Simulation summary

Rh2P(110) (Fm-3m)/Ca2GeO4(010) (Pnma) interface by r2SCAN+rVV10 → shortest distance across 2.12 Å, interface dipole 1.80 eV